First-principles data

Q: What does r2SCAN-D4//ωB97X-D3(BJ) give for gaseous SeF3 (name: selenium trifluoride) (remark: this method's mean absolute error is over its lab check's limit)?
A: The AEA is 2.97 eV.